{"compound": "reaction of Zr(N(CH3)2)4 with BH3 in the gas phase to give ZrH(N(CH3)2)3 and BH2N(CH3)2", "method": "r²SCAN-D4//ωB97X-D3(BJ)", "remark": "not checked against measurements", "ΔH_rxn at 298 K [kJ mol⁻¹]": -74.9}
{"compound": "reaction of In(CH3)2(OH) with H2O to form In(CH3)(OH)2 and CH4 in the gas phase", "method": "ωB97M-V//ωB97X-D3(BJ)", "ΔH_rxn at 298 K [kJ mol⁻¹]": -52.8, "free enthalpy of reaction Δ_rG at 100 °C and 1 bar [kJ mol⁻¹]": -45.9, "free enthalpy of reaction Δ_rG at 200 °C and 1 bar [kJ mol⁻¹]": -44.3, "free enthalpy of reaction Δ_rG at 300 °C and 1 bar [kJ mol⁻¹]": -42.6, "free enthalpy of reaction Δ_rG at 400 °C and 1 bar [kJ mol⁻¹]": -41.0}
{"compound": "oxidative addition reaction Pt(CH3)2(CO)2 + GeH4 → PtH(GeH3)(CH3)2(CO)2 in the gas phase", "method": "CCSD(T)//ωB97X-D3(BJ)", "remark": "the same calculation in ωB97M-V missed its lab check on transition metals' reaction enthalpies", "ΔH_rxn at 298 K [kJ mol⁻¹]": 16.0}
{"compound": "gas-phase protolysis YCp3 + N2H4 → Y(NH2NH)Cp2 + CpH", "method": "PW6B95-D3(BJ)//ωB97X-D3(BJ)", "remark": "the same calculation in ωB97M-V missed its lab check on transition metals' reaction enthalpies", "ΔH_rxn at 298 K [kJ mol⁻¹]": 56.1}